Q: What does PET-MAD-S 1.6+D3(BJ) (machine-learned potential) give for AsP5 in Cm?
A: The frequency of the lowest Γ-point optical mode (negative values denote imaginary frequencies) is 79.86 cm⁻¹.

Q: What does GGA-PBEsol give for BInNP in No. 8?
A: The frequency of the lowest Γ-point optical mode (negative values denote imaginary frequencies) is 64.20 cm⁻¹.

Q: What does PET-OMAD-S (machine-learned potential) give for CuSr2 in No. 139?
A: The frequency of the lowest Γ-point optical mode (negative values denote imaginary frequencies) is 59.23 cm⁻¹.

Q: What does GGA-PBEsol give for GaRu2W in No. 123?
A: The frequency of the lowest Γ-point optical mode (negative values denote imaginary frequencies) is 156.9 cm⁻¹.

Task: estimate the EAM (force field) result for AgCu7 in No. 139.
Answer: frequency of the lowest Γ-point optical mode (negative values denote imaginary frequencies) 105.1 cm⁻¹

Task: estimate the PET-MAD-S 1.6+D3(BJ) (machine-learned potential) result for MoSSe3W in No. 6.
Answer: frequency of the lowest Γ-point optical mode (negative values denote imaginary frequencies) 21.31 cm⁻¹

Task: estimate the MACE-MPA-0 (machine-learned potential) result for Na2TaVSe4 in P-6m2.
Answer: frequency of the lowest Γ-point optical mode (negative values denote imaginary frequencies) 34.83 cm⁻¹

Task: estimate the GGA-PBEsol result for AlGaMn4 in No. 65.
Answer: frequency of the lowest Γ-point optical mode (negative values denote imaginary frequencies) 201.1 cm⁻¹

Q: What does PET-MAD-S 1.6 (machine-learned potential) give for Al2CaRh2 in No. 129?
A: The frequency of the lowest Γ-point optical mode (negative values denote imaginary frequencies) is 61.35 cm⁻¹.

Task: estimate the PET-MAD-S 1.6 (machine-learned potential) result for Cd4MgSeTe4 in No. 8.
Answer: frequency of the lowest Γ-point optical mode (negative values denote imaginary frequencies) 28.69 cm⁻¹

Q: What does rVV10 give for HNbPo2 in No. 160?
A: The frequency of the lowest Γ-point optical mode (negative values denote imaginary frequencies) is 73.92 cm⁻¹.

Q: What does r²SCAN give for MnGa3 in P42/mnm?
A: The frequency of the lowest Γ-point optical mode (negative values denote imaginary frequencies) is 60.27 cm⁻¹.

Q: What does MACE-MPA-0 (machine-learned potential) give for Mg2N2Zn in No. 12 (remark: doubtful: it relaxed to a cell whose proportions differ from the given one's by over 8%)?
A: The frequency of the lowest Γ-point optical mode (negative values denote imaginary frequencies) is 95.96 cm⁻¹.

Q: What does GGA-PBEsol give for Al5NbRh4 in No. 123?
A: The frequency of the lowest Γ-point optical mode (negative values denote imaginary frequencies) is 78.28 cm⁻¹.

Q: What does PET-OMAD-S (machine-learned potential) give for BeI3Rb in No. 12?
A: The frequency of the lowest Γ-point optical mode (negative values denote imaginary frequencies) is 17.75 cm⁻¹.

Q: What does MACE-MPA-0 (machine-learned potential) give for Ca3Ga3Ge2Pd in No. 189?
A: The frequency of the lowest Γ-point optical mode (negative values denote imaginary frequencies) is 76.31 cm⁻¹.

Task: estimate the SevenNet-0 (machine-learned potential) result for Au3InSn3 in No. 148.
Answer: frequency of the lowest Γ-point optical mode (negative values denote imaginary frequencies) 17.80 cm⁻¹

Task: estimate the optPBE-vdW result for HfTa2Te6 in C2/m.
Answer: frequency of the lowest Γ-point optical mode (negative values denote imaginary frequencies) 33.30 cm⁻¹

Q: What does SevenNet-l3i5+D3(BJ) (machine-learned potential) give for Nb2CSTe in P3m1?
A: The frequency of the lowest Γ-point optical mode (negative values denote imaginary frequencies) is 60.18 cm⁻¹.

Task: estimate the GGA-PBEsol result for AuGeLaSr in No. 216.
Answer: frequency of the lowest Γ-point optical mode (negative values denote imaginary frequencies) 54.16 cm⁻¹

Task: estimate the GGA-PBEsol result for CuMg6Pd2 in No. 164.
Answer: frequency of the lowest Γ-point optical mode (negative values denote imaginary frequencies) 45.00 cm⁻¹

Q: What does MACE-MPA-0 (machine-learned potential) give for SrCuZnGe2 in P4/nmm?
A: The frequency of the lowest Γ-point optical mode (negative values denote imaginary frequencies) is 28.12 cm⁻¹.

Task: estimate the SevenNet-l3i5 (machine-learned potential) result for Mg3Pd2RhY3 in No. 189.
Answer: frequency of the lowest Γ-point optical mode (negative values denote imaginary frequencies) 79.19 cm⁻¹

Task: estimate the MACE-MPA-0 (machine-learned potential) result for CSScY in No. 160.
Answer: frequency of the lowest Γ-point optical mode (negative values denote imaginary frequencies) 160.8 cm⁻¹